DFT results

formula; space group; theory; remark; result
MnNiP; P-62m; r2SCAN+rVV10; -; "largest atomic moment 3.19 μB; magnetisation 0.00 T; size of the spin polarisation at Fermi level 0.0 %; lead of parallel spins over the best other order -62 meV per magnetic atom"
Mn2FeRh3Si2; R3m, no. 160; DFT (r2SCAN); -; "largest atomic moment 3.59 μB; magnetisation 1.06 T; size of the spin polarisation at Fermi level 64 %; lead of parallel spins over the best other order 64 meV per magnetic atom"
Ni4Mn5F18; P321, no. 150; hybrid DFT (HSE06); -; "largest atomic moment 4.26 μB; magnetisation 0.61 T; lead of parallel spins over the best other order -27 meV per magnetic atom"
MnPa2O6; Immm; r2SCAN+U; -; "largest atomic moment 4.43 μB; magnetisation 0.00 T; lead of parallel spins over the best other order -2.9 meV per magnetic atom"
K3Fe2Cl9; C2, no. 5; r2SCAN+U+rVV10; -; "largest atomic moment 3.97 μB; magnetisation 0.00 T; lead of parallel spins over the best other order -60 meV per magnetic atom"
U2WC3; P6_3/mmc, no. 194; DFT (r2SCAN); the magnetic order is undecided; "largest atomic moment 0.99 μB; magnetisation 0.00 T; size of the spin polarisation at Fermi level 0.0 %; lead of parallel spins over the best other order -2 meV per magnetic atom"
Cs2NiO3; Immm, no. 71; DFT (r2SCAN); the magnetic order is undecided; "largest atomic moment 1.08 μB; magnetisation 0.23 T; size of the spin polarisation at Fermi level 79 %; lead of parallel spins over the best other order 0.0 meV per magnetic atom"
EuYbAs; I4/mmm; DFT (r2SCAN); -; "largest atomic moment 6.93 μB; magnetisation 0.00 T; size of the spin polarisation at Fermi level 0.0 %; lead of parallel spins over the best other order -41 meV per magnetic atom"
Cr(SO4)F; I-4; DFT (r2SCAN); -; "largest atomic moment 2.40 μB; magnetisation 0.00 T; lead of parallel spins over the best other order -18 meV per magnetic atom"
K3CeF6; P2_1/c, no. 14; r2SCAN+U; the magnetic order is undecided; "largest atomic moment 0.93 μB; magnetisation 0.06 T; lead of parallel spins over the best other order 0.0 meV per magnetic atom"
Tl4CuO2I2; Ibam, no. 72; DFT (r2SCAN); -; "largest atomic moment 0.56 μB; magnetisation 0.00 T; lead of parallel spins over the best other order -19 meV per magnetic atom"
ZrFe3CoP2; R3m, no. 160; DFT (r2SCAN); -; "largest atomic moment 2.85 μB; magnetisation 0.00 T; size of the spin polarisation at Fermi level 0.0 %; lead of parallel spins over the best other order -41 meV per magnetic atom"
K3GdF6; P-3m1, no. 164; r2SCAN+rVV10; the magnetic order is undecided; "largest atomic moment 6.83 μB; magnetisation 0.48 T; lead of parallel spins over the best other order 0.0 meV per magnetic atom"
NiCN2; R-3m, no. 166; r2SCAN+rVV10; -; "largest atomic moment 1.49 μB; magnetisation 0.00 T; lead of parallel spins over the best other order -122 meV per magnetic atom"
Ni2O3; R-3, no. 148; r2SCAN+U; -; "largest atomic moment 1.55 μB; magnetisation 0.51 T; lead of parallel spins over the best other order 3.9 meV per magnetic atom"
Gd2NiSiI; P6_3mc, no. 186; r2SCAN+rVV10; the magnetic order is undecided; "largest atomic moment 7.17 μB; magnetisation 1.48 T; size of the spin polarisation at Fermi level 48 %; lead of parallel spins over the best other order 3 meV per magnetic atom"